DFT results

## Sn2InPd2RhLa3 [Amm2]
r2SCAN results
reflectance at 450 nm: 46 %
reflectance at 550 nm: 47 %
reflectance at 633 nm: 49 %
reflectance at 650 nm: 51 %

## ScNiIr2 [P4/mmm]
r2SCAN results
reflectance at 450 nm: 58 %
reflectance at 550 nm: 63 %
reflectance at 633 nm: 64 %
reflectance at 650 nm: 64 %

## In4GeS3 [Pmmn]
r2SCAN+rVV10 results
reflectance at 450 nm: 37 %
reflectance at 550 nm: 35 %
reflectance at 633 nm: 36 %
reflectance at 650 nm: 36 %

## Mg6AgIn2 [P-62m]
r2SCAN results
reflectance at 450 nm: 81 %
reflectance at 550 nm: 79 %
reflectance at 633 nm: 81 %
reflectance at 650 nm: 81 %

## In4Mg9 [I4/m]
r2SCAN results
reflectance at 450 nm: 86 %
reflectance at 550 nm: 87 %
reflectance at 633 nm: 86 %
reflectance at 650 nm: 86 %

## SrYAg2 [P4/mmm]
r2SCAN results
reflectance at 450 nm: 40 %
reflectance at 550 nm: 36 %
reflectance at 633 nm: 40 %
reflectance at 650 nm: 45 %

## CuNiLaSi2 [I-4m2]
r2SCAN results
reflectance at 450 nm: 44 %
reflectance at 550 nm: 41 %
reflectance at 633 nm: 41 %
reflectance at 650 nm: 42 %

## Ru5MnV2 [I4/mmm]
r2SCAN results
reflectance at 450 nm: 68 %
reflectance at 550 nm: 68 %
reflectance at 633 nm: 68 %
reflectance at 650 nm: 68 %